First-principles data

- (331)-oriented CdCu₄Zr surface (F-43m): r2SCAN surface energy 1.89 J/m2
- (0001)-oriented Zn₂Mg₄As₂Te₃ surface (P6₃/mmc): r²SCAN+rVV10 surface energy 0.72 J/m2
- (101)-oriented inverse spinel cadmium indium sulfide surface (Imma): r2SCAN (remark: perhaps lowered by a distortion) surface energy 0.42 J/m2
- (110)-oriented Ta₂Ti₂Pd₃O₁₂ surface (C2/m): r²SCAN+U (remark: may be polar) surface energy 1.15 J/m2